We ran r2SCAN on BaGa₂Te₄Y₄ (space group No. 194) and found that its bulk modulus is 59 GPa. When N₁₀NbSr₅Ti₂Zr₂ (space group No. 75) is calculated with r2SCAN+rVV10, the bulk modulus is 127 GPa. When CaF₂LaO₄P (space group No. 9) is calculated with r2SCAN, the bulk modulus is 98 GPa. We ran r2SCAN on F₃OV (space group No. 113) and found that its bulk modulus is 12 GPa. We ran r2SCAN on CNZr₂ (space group No. 166) and found that its bulk modulus is 247 GPa. We ran r2SCAN+rVV10 on LaInSb2 (space group P21/m) and found that its bulk modulus is 58 GPa. When AlBiMgTe (space group No. 160) is calculated with r2SCAN+rVV10, the bulk modulus is 42 GPa. We ran r2SCAN on CaGa₂O₄ (space group No. 227) and found that its bulk modulus is 166 GPa. When Cl₂HfO (space group No. 71) is calculated with r2SCAN+rVV10, the bulk modulus is 46 GPa. When GaPSZn (space group No. 160) is calculated with r2SCAN, the bulk modulus is 82 GPa. We ran r2SCAN on AlCaO₆SrV (space group No. 216) and found that its bulk modulus is 194 GPa. We ran r2SCAN on trigonal O₈W₂Zr and found that its bulk modulus is 23 GPa. Experiment gives O8W2Zr (cubic, P213) a bulk modulus of 72.5 GPa. When AsPPt (space group No. 198) is calculated with r2SCAN, the bulk modulus is 171 GPa. We ran r2SCAN on Fe₉Sb₈Ta₇ (space group No. 216) and found that its bulk modulus is 177 GPa. We ran r2SCAN+rVV10 on BaIn2Te4 (space group Cccm) and found that its bulk modulus is 24 GPa. We ran r2SCAN+rVV10 on ordered GaSb₀.₅P₀.₅ (space group No. 122) and found that its bulk modulus is 71 GPa. When InTe₆Y₃ (space group No. 36) is calculated with r2SCAN, the bulk modulus is 42 GPa. We ran r2SCAN on ReB (space group P-6m2) and found that its bulk modulus is 365 GPa. When AlSi2C2N (space group R3m) is calculated with r2SCAN, the bulk modulus is 220 GPa. When CdIn (space group No. 166) is calculated with r2SCAN+rVV10, the bulk modulus is 50 GPa. When Cu₄O₈Si₃ (space group No. 166) is calculated with r2SCAN+U, the bulk modulus is 190 GPa. We ran r2SCAN+U on F₄Fe₃O₂ (space group No. 136) and found that its bulk modulus is 142 GPa. When Al₂DyNi (space group No. 63) is calculated with r2SCAN+rVV10, the bulk modulus is 101 GPa. We ran r2SCAN on Ca₃Mg₆Si₅ (space group No. 176) and found that its bulk modulus is 56 GPa.